Simulation summary

freestanding (100)-oriented tetragonal Hf0.5Zr0.5O2 (P42/nmc) thin film with a thickness of 8 cation layers, indexed on a 3.6 × 3.6 × 5.2 Å cell, Hf and Zr in alternate planes, with 2 H2O taken up on each face per 37 Å² cell by PBEsol on r2SCAN+rVV10 geometries (remark: not checked against measurements) => energy relative to the bulk monoclinic (P21/c) phase and free H2O at 0 K 131.4 meV per cation, energy of the crystal that it was cut from relative to the bulk monoclinic (P21/c) phase 106.7 meV per cation
gas-phase reaction Ni(CO)3(SMe2) → Ni(CO)2(SMe2) + CO by CCSD(T)//PBE0-D3(BJ) => bond dissociation enthalpy at 298 K 119.4 kJ/mol
reaction CH2CCH* → CH2C* + CH* on Si/Ti-terminated C54-TiSi2(131) (axes a < b < c) by harmonic transition-state theory on r2SCAN+rVV10//rev-vdW-DF2 (remark: the same calculation in rev-vdW-DF2 missed its lab check on barriers; a much lower path may exist) => log10 of the forward rate constant in s⁻¹ (200 °C) 0.3, log10 of the forward rate constant in s⁻¹ (300 °C) 2.6, log10 of the forward rate constant in s⁻¹ (400 °C) 4.2, log10 of the backward rate constant in s⁻¹ (300 °C, per site at unit coverages) 1.9
atomic I adlayer on Rh(111), 1.01 nm² cell by rev-vdW-DF2 => work function (4.0 per nm²) 4.45 eV, mean Bader charge per adsorbate (4.0 per nm²) -0.05 e, work function (5.0 per nm²) 4.50 eV, mean Bader charge per adsorbate (5.0 per nm²) -0.07 e, work function (6.0 per nm²) 4.68 eV, mean Bader charge per adsorbate (6.0 per nm²) -0.07 e
Si [Fd-3m], ordered alloy with Ge on 1 of 8 Si sites, neutral Si7Ge cell of symmetry P-43m, in tension along [111], other stresses relaxed by RPBE => true tensile stress (at 15% tensile strain) 17.0 GPa, true tensile stress (at 17.5% tensile strain) 17.4 GPa, true tensile stress (at 20% tensile strain) 17.2 GPa, true tensile stress (at 22.5% tensile strain) 16.1 GPa
complex of one oxygen vacancy and one added nitrogen atom near the boundary between an amorphous Al2O3 film and bixbyite-phase In2O3(001), 7.3 Å into the bixbyite In2O3 from interface 1 by r2SCAN (remark: one site in one model; not checked against measurements) => passivation reaction energy (negative if exothermic) exchanging atoms with N2 molecules (Fermi level at mid-gap of bixbyite In2O3) 2.94 eV, passivation reaction energy (negative if exothermic) from NH3, releasing 3/2 H2 (Fermi level at mid-gap of bixbyite In2O3) 3.93 eV
Br on S's site in free-standing monolayer 2H-MoS2 by HSE06 (remark: such sites, shapes and spins missed their lab check) => net spin moment (charge +1) 0.0 μB, distance from the Br atom to its nearest neighbour, Mo (charge +1) 2.58 Å, Bader charge of the Br atom (charge +1) -0.35 e, net spin moment (charge 0) 1 μB, distance from the Br atom to its nearest neighbour, Mo (charge 0) 2.61 Å, Bader charge of the Br atom (charge 0) -0.41 e
solid Sn(C7H15N2O)2 (C7H15N2O has SMILES CN(C)C([O-])=NC(C)(C)C), molecular crystal, space group P-1, 2 formula units per primitive cell by rev-vdW-DF2 (remark: this method missed its lab check on differences between like compounds; melting and decomposition are ignored; this method overstates metal-organics' vapor pressures, on average over tenfold; this functional's sublimation energies depend on the pseudopotentials) => log10 of the vapor pressure in Pa (25 °C) -3.3, log10 of the vapor pressure in Pa (75 °C) -0.3, log10 of the vapor pressure in Pa (125 °C) 2.0, log10 of the vapor pressure in Pa (175 °C) 3.7, sublimation temperature at a vapor pressure of 1 Torr 402 K